[HSE06] Ta4SnC2As (space group P-6m2, No. 187): lowest optical phonon at the zone centre (negative if imaginary) = 74.12 cm⁻¹
[MACE-MPA-0 (machine-learned potential)] Au2CoSn (space group Fm-3m, No. 225) (remark: not the ground state): lowest optical phonon at the zone centre (negative if imaginary) = 75.01 cm⁻¹
[PET-OMat-S (machine-learned potential)] FeNbO3 (space group R-3, No. 148): lowest optical phonon at the zone centre (negative if imaginary) = -213.4 cm⁻¹
[LDA] PoSe2 (space group R-3m, No. 166): lowest optical phonon at the zone centre (negative if imaginary) = 26.39 cm⁻¹
[PET-OMat-S (machine-learned potential)] FeCoPd4Si10 (space group C2/m, No. 12): lowest optical phonon at the zone centre (negative if imaginary) = -86.59 cm⁻¹
[MACE-MPA-0 (machine-learned potential)] NbMnGaC (space group P-6m2, No. 187): lowest optical phonon at the zone centre (negative if imaginary) = 78.89 cm⁻¹
[PET-OMAD-S (machine-learned potential)] Ca2GaTe4 (space group P21/m): lowest optical phonon at the zone centre (negative if imaginary) = 20.52 cm⁻¹
[PET-MAD-S 1.6 (machine-learned potential)] Ta3Al2S6 (space group R32, No. 155): lowest optical phonon at the zone centre (negative if imaginary) = 81.95 cm⁻¹
[MACE-MPA-0 (machine-learned potential)] VHg (space group P2_1/m, No. 11): lowest optical phonon at the zone centre (negative if imaginary) = 30.23 cm⁻¹
[PET-OMAD-S (machine-learned potential)] Ga3In3P2Sb4 (space group Cm, No. 8): lowest optical phonon at the zone centre (negative if imaginary) = 37.52 cm⁻¹
[PET-MAD-S 1.6 (machine-learned potential)] CaYAg2Ga4 (space group Amm2, No. 38): lowest optical phonon at the zone centre (negative if imaginary) = 81.57 cm⁻¹
[MACE-MPA-0 (machine-learned potential)] CrCuAl (space group I4mm, No. 107) (remark: not the ground state; doubtful: it relaxed to a cell whose proportions differ from the given one's by over 8%): lowest optical phonon at the zone centre (negative if imaginary) = 157.0 cm⁻¹
[CHGNet 0.3.0+D3(BJ) (machine-learned potential)] Cd2SeTe (space group P-4m2, No. 115), +3% uniaxial strain along [100]: lowest optical phonon at the zone centre (negative if imaginary) = 13.80 cm⁻¹
[PET-MAD-S 1.6 (machine-learned potential)] In4Al3P5As2 (space group R3m): lowest optical phonon at the zone centre (negative if imaginary) = 32.59 cm⁻¹
[SevenNet-0 (machine-learned potential)] Nb4W2PtCu (space group R-3m, No. 166): lowest optical phonon at the zone centre (negative if imaginary) = 45.35 cm⁻¹
[PBEsol] HfPd2In (space group P4/mmm, No. 123): lowest optical phonon at the zone centre (negative if imaginary) = 88.21 cm⁻¹
[PET-OMat-S (machine-learned potential)] Co2PtCu (space group P4mm): lowest optical phonon at the zone centre (negative if imaginary) = 105.4 cm⁻¹
[MACE-MPA-0 (machine-learned potential)] TiAg5 (space group P4/mmm, No. 123): lowest optical phonon at the zone centre (negative if imaginary) = 51.80 cm⁻¹
[rev-vdW-DF2] LiBiO2 (space group P2_1/m, No. 11): lowest optical phonon at the zone centre (negative if imaginary) = 67.10 cm⁻¹
[PET-OMat-S (machine-learned potential)] ZrIn2Ga (space group I4/mmm): lowest optical phonon at the zone centre (negative if imaginary) = 79.21 cm⁻¹
[N12] SrZrTeO6 (space group P312, No. 149): lowest optical phonon at the zone centre (negative if imaginary) = 94.83 cm⁻¹, mean electronic relative permittivity = 3.527, long-wavelength refractive index (mean over directions) = 1.878, birefringence (extraordinary less ordinary index) = -0.264
[PET-OMat-S (machine-learned potential)] Ti5Ta4Co (space group P4/mmm, No. 123): lowest optical phonon at the zone centre (negative if imaginary) = 38.98 cm⁻¹
[SevenNet-0 (machine-learned potential)] Ca2TaIr4Si3 (space group P-4m2, No. 115): lowest optical phonon at the zone centre (negative if imaginary) = 47.66 cm⁻¹
[SevenNet-l3i5 (machine-learned potential)] Pb7S2SeTe4 (space group R3m, No. 160): lowest optical phonon at the zone centre (negative if imaginary) = 14.78 cm⁻¹
[PET-OMAD-S (machine-learned potential)] Sn6Cd2TeSe7 (space group I4/mmm, No. 139): lowest optical phonon at the zone centre (negative if imaginary) = 21.95 cm⁻¹
[MACE-MPA-0 (machine-learned potential)] Sc4PtPd2Zn (space group R-3m, No. 166): lowest optical phonon at the zone centre (negative if imaginary) = 53.52 cm⁻¹
[EAM (force field)] Fe2PdPt6 (space group C2/m): lowest optical phonon at the zone centre (negative if imaginary) = 65.07 cm⁻¹
[PBEsol] Mg2Ga2Sn3 (space group P-1, No. 2): lowest optical phonon at the zone centre (negative if imaginary) = 31.65 cm⁻¹
[PBEsol] TaNbC2 (space group P-6m2), at 10 GPa: lowest optical phonon at the zone centre (negative if imaginary) = 170.7 cm⁻¹
[PET-OMat-S (machine-learned potential)] PdCoPt2 (space group P4/mmm, No. 123): lowest optical phonon at the zone centre (negative if imaginary) = 101.3 cm⁻¹
[PET-OMAD-S+D3(BJ) (machine-learned potential)] ZrPt2SSe5 (space group Cm, No. 8) (remark: doubtful: it relaxed to a cell whose proportions differ from the given one's by over 8%): lowest optical phonon at the zone centre (negative if imaginary) = 51.66 cm⁻¹
[r²SCAN] Ni3Tl2SeS (space group R3m, No. 160): lowest optical phonon at the zone centre (negative if imaginary) = 61.77 cm⁻¹